Computed values

Compound & Space group & System & Method & Remark & Result \\
\hline
trigonal Nb6FeAs2 & P31m & - & r²SCAN & - & lattice constant a 7.077 angstrom; lattice constant c 3.429 angstrom \\
cubic Ni3CuAl4 & Im-3m & point defect Zn_Al, 1 of 16 replaced & HISS & - & electronic density of states near the Fermi level (within about 0.4 eV) 0.245 states/eV per atom \\
orthorhombic CsB3H8 & Cmcm & point defect Vac_B^0 (5-fold site), periodic cell with 72 atoms & r²SCAN & - & net spin magnetization integrated over the cell 1 μ_B; highest spin moment of any atom 0.249 μ_B \\
cubic Ti3In & Pm-3m & - & LDA & doubtful & average Fermi velocity 1.931 10⁵ m/s \\
tetragonal TiRhCu & I4mm & point defect O_i^0, 27-atom host supercell, chemical potentials taken from the elemental phases & HSE06 & doubtful: it includes the strain energy of another functional's geometry & ΔEf -0.85 eV \\
monoclinic Ba2In2O5 & C2/m & (001) slab, film thickness 5.9 Å & PBEsol & - & EA 3.88 eV \\
trigonal CrTiWN3 & P3m1 & point defect Vac_W^0, periodic cell with 24 atoms & r²SCAN & - & mean outward NN displacement Δr around the defect 0.083 angstrom; maximum host-atom displacement Δr_max 0.214 angstrom \\
Hf4Se3STe4 & Cm & - & HSE06+D3(BJ) & doubtful: it includes the strain energy of another functional's geometry & enthalpy of formation -1.27 eV per atom \\
hexagonal Hf6AgSb2 & P-62m & (10-10) slab, film thickness 6.7 Å & r²SCAN & - & mean distance to the closest neighbouring atom 2.877 angstrom; film thickness (nucleus to nucleus) 4.805 angstrom; separation of the closest pair of atoms 2.749 angstrom \\
tetragonal YCo4Sn2Ge4 & I-42m & (001) slab, film thickness 4.2 Å & r²SCAN & - & electronic density of states near the Fermi level (within about 0.2 eV) 0.642 states/eV per atom \\
rhombohedral Ba3Sc4O9 & R-3m & - & r2SCAN+D3(BJ)-ATM & - & theoretical largest gap near EF 3.997 eV; theoretical energy separation between the highest filled and lowest empty states 3.997 eV \\
NbW2 & Cmmm & (100) surface, 9.6 Å film & PET-OMAD-S (machine-learned potential) & - & specific surface energy 3.68 J m⁻² \\
triclinic ordered GaAlTe0.5Se2.5 & P1 & - & PBEsol & doubtful & electron effective mass 0.26 m_0 \\
MgLa4Zn & P4/mmm & Al substituting for Mg, 1 in 4 & HSE06 & - & electronic density of states near the Fermi level (within about 0.4 eV) 0.993 states/eV per atom \\
ilmenite-type LiNbO3 & - & point defect Se_Li, 1 of 8 replaced & MS0 & - & net spin magnetization integrated over the cell 0.999 μ_B; highest spin moment of any atom 0.376 μ_B \\
BeCdHg6Se8 & P-42m & - & HSE06 & - & theoretical largest gap near EF 0.535 eV; theoretical energy separation between the highest filled and lowest empty states 0.535 eV \\
cubic Sr3MgN & Pm-3m & - & PBEsol & - & electronic density of states near the Fermi level (within about 0.4 eV) 0.812 states/eV per atom \\
AuSnInSe3 & Cmcm & (010) surface, 13.9 Å film & GW (G₀W₀@PBE) & - & theoretical lowest direct band-gap energy E_dir 1.626 eV \\
cubic Cu4Al & P213 & point defect Pb_Al, 1 of 8 replaced & r2SCAN+SOC & - & electronic density of states near the Fermi level (within about 0.4 eV) 0.236 states/eV per atom \\
Pd2GeO6 & - & neutral O vacancy (next to 2 Ge and 1 Pd) in a sheet, 27-atom cell & r²SCAN & doubtful & ionization potential 6.98 eV \\
tetragonal CaNi4Ge6 & I-42m & - & MVS & - & theoretical VBM–CBM gap 0.00 eV \\
rhombohedral HfRe3S4Te4 & R3m & point defect Vac_S^0 (next to 1 Hf and 2 Re), periodic cell with 24 atoms & PBEsol & - & electronic density of states near the Fermi level (within about 0.4 eV) 0.532 states/eV per atom \\
trigonal Rh3NiGa2 & P-3m1 & (11-20) slab, film thickness 4.2 Å & HSE06 & - & electron spin polarization in an energy window around EF -23.74 %; highest spin moment of any atom 1.367 μ_B \\
trigonal Mg3Pb3P2TeO14 & P321 & point defect F_O (site 3 of 3), 1 of 28 replaced & PBEsol & doubtful: two programs disagree under PBEsol & energy of substitution 1.18 eV \\